Compound	Space group	Theory	Result
NiRh<sub>4</sub>ZnGa<sub>2</sub>	P4/mmm	r2SCAN	relative change in magnetic moment per unit volumetric strain, (dM/M)/(dV/V) 0.86; bulk modulus 214 GPa
K<sub>3</sub>InP<sub>2</sub>	Ibam	r2SCAN	r2SCAN E<sub>g</sub> w/o SOC 1.31 eV
MgCuIn4	I4/mcm	r2SCAN	R(450 nm) 83 %; R(550 nm) 83 %; R(633 nm) 82 %; R(650 nm) 82 %
NaLiMoF<sub>6</sub>	C2/c	r²SCAN+U	average net Bader charge per Na atom 0.92 e; average net Bader charge per Li atom 0.92 e; average net Bader charge per Mo atom 2.63 e; average net Bader charge per F atom -0.74 e